Simulation summary

Within DFT (PBEsol), a Va_{Al}× center (next to 6 Al and 6 Cu) in NiCu2Al2 (R3m) (supercell of 35 atoms) is found to have an electronic density of states near the Fermi level (within about 0.4 eV) of 0.475 states/eV per atom.

Within WC, a neutral B interstitial in LiNiH3 (Pm-3m) (40-atom cell) is found to have an electronic density of states near the Fermi level (within about 0.4 eV) of 0.144 states/eV per atom.